tetragonal Mn4Ir3Al4 intermetallic [P4/mmm]
functional: r²SCAN
modulus of elasticity in shear: 78 GPa
tensile modulus: 200 GPa

LiMgPdSn-type SnCoFeTi
functional: r²SCAN
average volume per atom: 14.0 A^3/atom

Na3Os5Pb2 [P-3]
functional: r²SCAN
E_form: 0.07 eV/atom

Cu2Sb-type MnAlGe [P4/nmm], (100) surface
functional: GGA-PBEsol
surface energy σ: 1.65 J/m²

monoclinic strontium zirconium oxide (SrZrO3) [C2/c]
functional: r²SCAN
modulus of elasticity in shear: 27 GPa
tensile modulus: 73 GPa
experiment: SrZrO3 (perovskite, Pnma): Young's modulus = 170 GPa

NiAl3SiN5 [P21]
functional: r²SCAN
average volume per atom: 10.3 A^3/atom

tetragonal MoCsO3F [I-42m], (0 0 1) slab
functional: r2SCAN+rVV10
remark: may be polar
surface energy σ: 1.41 J/m²

orthorhombic vanadium selenide (VSe5) [Cmcm]
functional: r2SCAN+rVV10
E_form: -0.42 eV/atom